Calculated properties

AgAlSiO$_4$ (I$\bar{4}$, no. 82) | DFT (r2SCAN) | elastic constant (C11) 135 GPa | elastic constant (C12) 50.7 GPa | elastic constant (C13) 73.3 GPa | elastic constant (C33) 122 GPa | elastic constant (C44) 37.0 GPa | elastic constant (C66) 35.4 GPa
Y5IrPd4 (P4/mmm) | DFT (r2SCAN) | elastic constant (C11) 144 GPa | elastic constant (C12) 88.9 GPa | elastic constant (C13) 76.0 GPa | elastic constant (C33) 156 GPa | elastic constant (C44) 34.5 GPa | elastic constant (C66) 34.0 GPa
CaSnS$_2$F (P4/nmm, no. 129) | r2SCAN+rVV10 | elastic constant (C11) 140 GPa | elastic constant (C12) 43.7 GPa | elastic constant (C13) 34.1 GPa | elastic constant (C33) 59.1 GPa | elastic constant (C44) 19.4 GPa | elastic constant (C66) 44.6 GPa
Bi3InS6 (P21/m) | r2SCAN+rVV10 | elastic constant (C44) 32.6 GPa | elastic constant (C55) 16.0 GPa | elastic constant (C66) 20.2 GPa | elastic constant (C15) 1.0 GPa | elastic constant (C25) 1.0 GPa | elastic constant (C35) -3.2 GPa
TiRuAl$_2$ (F$\bar{4}$3m, no. 216) | DFT (r2SCAN) | elastic constant (C11) 203 GPa | elastic constant (C12) 160 GPa | elastic constant (C44) 125 GPa
Mg3Pd4Al (I4/mmm) | DFT (r2SCAN) | elastic constant (C11) 187 GPa | elastic constant (C12) 57.2 GPa | elastic constant (C13) 110 GPa | elastic constant (C33) 127 GPa | elastic constant (C44) 69.2 GPa | elastic constant (C66) 11.9 GPa
Y$_2$CoPdAl$_4$ (Amm2, no. 38) | DFT (r2SCAN) | elastic constant (C44) 38.8 GPa | elastic constant (C55) 58.0 GPa | elastic constant (C66) 93.6 GPa
K$_3$NaZr$_2$Te$_6$ (C2/m, no. 12) | r2SCAN+rVV10 | elastic constant (C46) 8.0 GPa